Formula & Case & Theory & Remark & Base-10 logarithm of the zero-point-corrected forward rate in s⁻¹ at 125 °C & Base-10 logarithm of the zero-point-corrected forward rate in s⁻¹ at 400 °C & log10 of the ZPE-corrected reverse rate constant in s⁻¹ at 125 °C & log10 of the ZPE-corrected reverse rate constant in s⁻¹ at 400 °C \\
\hline
a Si dangling bond (backed by two Si and one O) near the interface of HfSiO4 on Si(001) & 0.6 Å into the Si from interface 2, the lower (001) face of Si against HfSiO4, total charge 0, reaction: Si-F + H2O → Si-OH + HF & HISS + transition-state theory with a kT/h prefactor & one path at one site in one model; not checked against measurements & -12.4 & -1.8 & -0.1 & 5.4 \\